Computed values

HSE06 hybrid DFT run on TaNi₆Cu₅ intermetallic (P2/m), (001) surface, 18.4 Å film finished: work function Φ = 4.6 eV